BiSb5Te9 (P3m1), neutral Te vacancy (site 9 of 9), 45-atom cell, from the pure elements by SCAN (remark: doubtful: it includes the strain energy of another functional's geometry) => energy of formation 1.72 eV
Al$_{5}$Cu$_{7}$Zr (Cm, No. 8), V$_{\mathrm{Al}}^{×}$ center (next to 4 Al, 6 Cu and 2 Zr), 26-atom cell, chemical potentials of the pure elements by HSE06 (remark: doubtful: it includes the strain energy of another functional's geometry) => energy of formation 2.40 eV
Al$_{2}$InAs$_{2}$Sb (P3m1, No. 156), V$_{\mathrm{Sb}}^{×}$ center (next to 4 In), 48-atom cell, chemical potentials of the pure elements by PET-OMat-S (machine-learned potential) => energy of formation 0.22 eV
K$_{2}$S$_{2}$O$_{5}$ (P2$_{1}$/m, No. 11), V$_{\mathrm{K}}^{×}$ center (site 2 of 2), 36-atom cell, chemical potentials of the pure elements by HSE06 (remark: doubtful: it includes the strain energy of another functional's geometry) => energy of formation 4.59 eV
AuPt$_{5}$Ca$_{6}$ (Immm, No. 71), V$_{\mathrm{Ca}}^{×}$ center (next to 2 Au, 6 Ca and 6 Pt), 24-atom cell, chemical potentials of the pure elements by LDA (remark: doubtful: it includes the strain energy of another functional's geometry) => energy of formation 3.30 eV
Al$_{7}$ZnBa$_{2}$ (P$\bar{4}$m2, No. 115), V$_{\mathrm{Al}}^{×}$ center (site 1 of 5), 40-atom cell, chemical potentials of the pure elements by PBEsol => energy of formation 1.39 eV
Sr3ScIn12 (P4/mmm), neutral Sr vacancy (site 1 of 2), 32-atom cell, from the pure elements by HSE06 (remark: doubtful: it includes the strain energy of another functional's geometry) => energy of formation 1.90 eV
OsBa$_{2}$HO$_{6}$ (Cm, No. 8), V$_{\mathrm{O}}^{×}$ center (site 4 of 5), 30-atom cell, chemical potentials of the pure elements by MACE-MPA-0 (machine-learned potential) (remark: not the ground state) => energy of formation 3.04 eV
Si8C7Ge (F-43m), neutral C-on-Si antisite (4-fold site), 64-atom cell, from the pure elements by r2SCAN+rVV10 => energy of formation 5.32 eV
La3Y2LuO9 (P3m1), neutral La vacancy (site 2 of 3), 30-atom cell, from the pure elements by r2SCAN+D3(BJ) => energy of formation 12.34 eV
Ga$_{3}$Nb$_{4}$Ta (C2/c, No. 15), V$_{\mathrm{Nb}}^{×}$ center, 32-atom cell, chemical potentials of the pure elements by HSE06 (remark: doubtful: it includes the strain energy of another functional's geometry) => energy of formation 3.28 eV
PdIr$_{3}$La$_{2}$Si$_{4}$ (P$\bar{4}$m2, No. 115), V$_{\mathrm{La}}^{×}$ center, 30-atom cell, chemical potentials of the pure elements by optB88-vdW (remark: doubtful: it includes the strain energy of another functional's geometry) => energy of formation 4.44 eV